First-principles data

| compound | space group | case | method | remark | result |
|---|---|---|---|---|---|
| Al5 Cu1 Ti1 | R3m, #160 | neutral antisite copper on the aluminum sublattice (site 1 of 5), 28-atom cell, from the pure elements | DFT (r2SCAN) | - | energy of formation -0.03 eV |
| HfSn2S6 | C2/m | - | DFT (r2SCAN) | - | hole effective mass (harmonic mean over directions) 0.755 mₑ |
| Zn2CdBeS2Te2 | Pm | - | DFT (r2SCAN) | - | ΔE_mix vs. Pm Cd₃BeS₂Te₂ and Pm Zn₃BeS₂Te₂ -2.750 meV per atom |
| Al2 Ga3 Y1 | P-3m1, #164 | neutral gallium-site vacancy (14-fold site), 36-atom cell, from the pure elements | hybrid DFT (HSE06) | doubtful: it includes the strain energy of another functional's geometry | energy of formation 0.95 eV |
| rock-salt PbTe | Fm-3m | W substituting for Pb, 1 in 16 | DFT (r2SCAN) | - | net spin magnetic moment per cell 4 μ_B; maximum local spin moment 2.652 μ_B |
| Al3 Ni1 Ru2 U3 | P31m, #157 | - | DFT (r2SCAN) | - | density of states N(E) averaged over approximately EF ± 0.4 eV 1.073 states/eV per atom; electron spin polarization in an energy window around EF 46.03 %; maximum local spin moment 1.833 μ_B |
| Ni1 Sn4 | P4/nbm, #125 | (100) face, 9.4 Å film | DFT (r2SCAN) | - | density of states N(E) averaged over approximately EF ± 0.2 eV 0.493 states/eV per atom |
| Ag1 Cu3 | P4/mmm, #123 | - | DFT (r2SCAN) | doubtful | Fermi-surface average of vF 9.468 10⁵ m/s |
| Au4 Cd4 Ti5 Zr3 | Pm, #6 | - | DFT-PBEsol | - | atomic volume 18.4 A^3/atom |
| Al2 N1 P1 | Pmc2₁, #26 | - | DFT (r2SCAN) | - | a-axis length 3.471 angstrom; b 6.047 angstrom; lattice parameter c 5.623 angstrom |
| Pt2Se3S | P-3m1 | - | HSE06+D3(BJ) | doubtful | theoretical Eg 0.34 eV |
| CoAl3 | P63/mmc | - | DFT-PBEsol | - | atomic volume 13.8 A^3/atom |